First-principles data

HSE06-D3(BJ)//r2SCAN+rVV10 predicts that the reaction C6H4N3* + H* → benzotriazole at a full inhibitor layer of benzotriazole (bound by benzotriazole + OH* → C6H4N3* + H2O; 2.1 per nm²) on amorphous SiO2 with 4.1 OH per nm² (1.45 nm² cell) (remark: r2SCAN+rVV10 missed its lab check on layers' densities and losses; one patch of a glass that a learned potential made; the slab has a lower form) has a reaction energy (to the adsorbed products) of 1.94 eV, a reaction energy (to the separated products) of 2.94 eV and a desorption energy of the gaseous product of 1.00 eV.